According to BEEF-vdW, the (100) surface plane of Pt<sub>4</sub>Zn<sub>3</sub>Ga in #139 (10.0 Å thin film) has a work function φ of 4.91 eV.
According to LC-ωPBE, ordered SrPbSTe<sub>0.25</sub>Se<sub>0.75</sub> in #160 (remark: doubtful: it includes the strain energy of another functional's geometry) has an excess enthalpy over a mechanical mixture of R3m SrPbSSe and R3m SrPbSTe of 9.959 meV per atom.
At the r²SCAN level, neutral antisite La on the Pd sublattice in La<sub>2</sub>PdCu<sub>3</sub>Al<sub>4</sub> in #115 (pure-element reservoirs, 40-atom supercell) shows a defect formation energy of 2.64 eV.
According to r²SCAN, the (110) surface plane of CaMgYZn in #99 (12.6 Å thin film) has a nearest-neighbor distance averaged over all atoms of 3.085 Å, a distance between the top and bottom atomic planes of the slab of 10.61 Å and a minimum interatomic distance of 2.943 Å.
At the HSE level, the (110) surface plane of Cr<sub>2</sub>Rh<sub>3</sub>Zn in #123 (6.3 Å thin film) shows a density of states within about 0.2 eV of the Fermi energy of 0.314 states/eV per atom, a spin polarisation in the vicinity of the Fermi level of 44.35 % and a maximum site-projected spin moment of 3.571 μ_B.
According to HSE, Ti2NbNi3Cu3Al3 in Imm2 has a cell volume per atom of 13.1 Å3/atom.
According to rVV10, In<sub>2</sub>Se<sub>5</sub> in #1 has a calculated largest energy gap near the Fermi level of 0.674 eV and a calculated highest occupied to lowest unoccupied eigenvalue gap of 0.674 eV.
According to rev-vdW-DF2, a neutral Pt vacancy (next to 6 Al and 3 Hf) in HfPtAl in #157 (27-site supercell) has a density of states within about 0.4 eV of the Fermi energy of 0.488 states/eV per atom.